Computed values

When a two-dimensional (2D) nanosheet of rhombohedral Cl6 Sc1 Y1 (R3, no. 146) (2 layers) is calculated with DFT-PBE (remark: doubtful: the reference from which the result counts may be unsound), the conduction band minimum below the vacuum level is 4.26 eV.

When beta-germanium(IV) nitride(0001) surface (4.6 Å film) is calculated with PBE0@PBE, the conduction band minimum below the vacuum level is 5.09 eV.

We ran r²SCAN+D4 on tetragonal Ga1 In2 Sb3(100) surface (I4̄m2, no. 119) (9.0 Å film) and found that its conduction band minimum below the vacuum level is 3.98 eV.

We ran DFT-PBEsol on orthorhombic ordered Ga₀.₅Al₀.₅N(010) surface (Pmc2₁, no. 26) (11.0 Å film) and found that its conduction band minimum below the vacuum level is 3.69 eV.

When tetragonal scheelite KO₄I(001) surface (13.0 Å film) is calculated with DFT-PBEsol, the conduction band minimum below the vacuum level is 5.16 eV.

When tetragonal Al1 As2 Ga2 Sb1(100) surface (I4̄m2, no. 119) (6.3 Å film) is calculated with DFT-PBE, the conduction band minimum below the vacuum level is 4.72 eV.

When trigonal Mg1 O3 Zn2(112̄0) surface (P3m1, no. 156) (4.8 Å film) is calculated with PBE+D3(BJ), the conduction band minimum below the vacuum level is 3.75 eV.

We ran DFT-PBEsol on monoclinic Ge1 N2 O1 Si1(100) surface (P2₁, no. 4) (4.8 Å film) and found that its conduction band minimum below the vacuum level is 4.18 eV.

When tetragonal La1 Sb1 Te1(100) surface (P4/nmm, no. 129) (8.7 Å film) is calculated with DFT-PBE, the conduction band minimum below the vacuum level is 4.15 eV.

When bronze-phase titania(100) surface (17.3 Å film) is calculated with PBEsol+U, the conduction band minimum below the vacuum level is 4.01 eV. In experiments on TiO2 (rutile, P42/mnm), the electron affinity is 4 eV.

We ran DFT-PBE on neutral Te on the Se site (TeSe) (3-fold site) in a sheet of Ge1 Sb2 Se2 Te2 (28-atom cell) (remark: doubtful) and found that its conduction band minimum below the vacuum level is 5.20 eV.

We ran DFT-PBE on the (11-20) surface of CuPt-ordered InGaP2 (R3m) (4.1 Å film) and found that its conduction band minimum below the vacuum level is 3.62 eV.

When trigonal Ga2 N1 P1(112̄0) surface (P3m1, no. 156) (3.6 Å film) is calculated with DFT-PBE, the conduction band minimum below the vacuum level is 3.15 eV.

We ran DFT (LDA) on trigonal Al1 B2 Ga1 N4(112̄0) surface (P3m1, no. 156) (5.8 Å film) and found that its conduction band minimum below the vacuum level is 3.26 eV.

When tetragonal zirconium germanate(001) surface (I4₁/a, no. 88) (10.5 Å film) is calculated with SCAN, the conduction band minimum below the vacuum level is 3.51 eV.

When a two-dimensional (2D) nanosheet of tetragonal antimony oxysulfide (P4/nmm, no. 129) (2 layers) is calculated with PBE+D3(BJ), the conduction band minimum below the vacuum level is 4.32 eV.

When a two-dimensional (2D) nanosheet of rhombohedral chromium trichloride (1 layer) is calculated with rev-vdW-DF2, the conduction band minimum below the vacuum level is 4.99 eV.

When a (10-10) film of ZnSe (about 10 Å thick) is calculated with DFT-PBE, the conduction band minimum below the vacuum level is 4.04 eV.

When monoclinic Al1 Au1 C2 N4(010) surface (C2/m, no. 12) (7.9 Å film) is calculated with DFT-PBE, the conduction band minimum below the vacuum level is 3.34 eV.

We ran WC on monoclinic Ge1 N4 Si2(010) surface (P2₁/m, no. 11) (7.5 Å film) and found that its conduction band minimum below the vacuum level is 4.93 eV.

We ran PBE+D3(BJ) on a two-dimensional (2D) nanosheet of 1T-hafnium diselenide (P3̄m1, no. 164) (2 layers) and found that its conduction band minimum below the vacuum level is 5.02 eV.

When the (100) surface of HfTiO4 (Pmn21) (7.8 Å film) is calculated with PBEsol+U, the conduction band minimum below the vacuum level is 3.13 eV.

We ran hybrid DFT (HSE06) on the (010) surface of LaYSc2O6 (Cm) (6.9 Å film) and found that its conduction band minimum below the vacuum level is 1.50 eV.

When the (11-20) surface of CSi2 (P3m1) (6.4 Å film) is calculated with DFT (LDA), the conduction band minimum below the vacuum level is 4.97 eV.

We ran PBE+D3(BJ) on the (11-20) surface of Cd2STe (P3m1) (4.3 Å film) and found that its conduction band minimum below the vacuum level is 3.16 eV.

We ran DFT-PBEsol on the (100) surface of Mg2SnSiN4 (I-4) (4.7 Å film) and found that its conduction band minimum below the vacuum level is 3.59 eV.

We ran DFT-PBEsol on the (10-10) surface of wurtzite ZnTe (P63mc) (3.7 Å film) and found that its conduction band minimum below the vacuum level is 3.18 eV. Experiment gives ZnTe (F-43m) an electron affinity of 3.5 eV (approximate value).

We ran DFT (r2SCAN) on a two-dimensional (2D) nanosheet of tungsten telluride and found that its conduction band minimum below the vacuum level is 3.68 eV.

When the (11-20) surface of SnSi3 (R3m) (8.1 Å film, hydrogen-capped) is calculated with DFT (r2SCAN), the conduction band minimum below the vacuum level is 3.44 eV.

When rock-salt barium telluride(110) surface (9.8 Å film) is calculated with DFT-PBEsol, the conduction band minimum below the vacuum level is 2.57 eV. Measurements on BaTe (cubic, Fm-3m) find an electron affinity of 1.43 eV (298 K).

We ran DFT-PBEsol on the (11-20) surface of Cd5S2SeTe2 (R3m) (6.5 Å film) and found that its conduction band minimum below the vacuum level is 4.03 eV.

When zinc-blende indium(III) antimonide(110) surface (4.6 Å film) is calculated with DFT-PBEsol, the conduction band minimum below the vacuum level is 3.78 eV. In the lab, it shows an electron affinity of 4.59 eV (single crystal, (110) face, photoelectric threshold minus gap).